DFT results

[RPBE] La4Sb2Te in I-42d, (0 0 1) face: RPBE adsorption energy of H = -0.65 eV
[an optimally tuned hybrid] monoclinic Dy2O3 in C2/m (remark: 4f levels left out): calculated bandgap = 6.33 eV [expt.: Dy2O3 (Ia-3): band gap = 5.0 eV]
[r2SCAN meta-GGA] Pb3Zr5Te in P63/mcm: calculated bandgap = 0.00 eV
[r2SCAN meta-GGA] CuTaSi in Pnma: mean atomic volume = 13.8 A^3/atom
[RPBE] Hf2Zr2O in Cmce: RPBE adsorption energy of H = -1.17 eV
[r²SCAN+rVV10] Cd2HgMgTe4 in I-4: B_0 = 42 GPa
[r2SCAN meta-GGA] CrSc15C8 in P3m1: maximum atomic magnetic moment μ_max = 2.74 μB, spontaneous magnetization = 0.11 T, magnitude of the spin polarization at the Fermi level = 24 %, energy of the lowest non-ferromagnetic order relative to the ferromagnetic state = 64 meV per magnetic atom
[r2SCAN meta-GGA] Pd8Te in I4/mmm, (1 0 0) face: work function φ = 4.80 eV